First-principles data

rutile (titanium(IV) oxide), silver in an interstitial position (Ag_{i}) by r²SCAN => minimum Ag–O interatomic distance in charge state +3 1.92 Å
m-HfO2 (001) slab in vacuum (P21/c, 6 cation layers), H2O adsorbed on both faces, 1 per 26 Å² on each by LDA on r2SCAN+rVV10 geometries (remark: the same calculation in r2SCAN+rVV10 missed its lab check) => surface energy σ (mean of both faces, relative to the crystal and free H2O at 0 K) 0.39 J/m², ΔE per adsorbed H2O with respect to the clean film (negative when adsorption is favored) -2.629 eV
InGaZnO4 (amorphous), O atom (bonded to 2 In, 1 Ga and 1 Zn at 2.04 to 2.25 Å), pristine, quenched model 7 by LAK on r2SCAN geometries (remark: such values missed their lab check; a learned potential made the glass) => ¹⁷O quadrupole coupling constant (C_Q) -2.37 MHz
individual iridium atom adsorbed on the (111) surface of rhodium under an equibiaxial compressive strain of 3% by RPBE (remark: not checked against measurements; functionals disagree on its spin) => ΔE_hop, easy direction 0.205 eV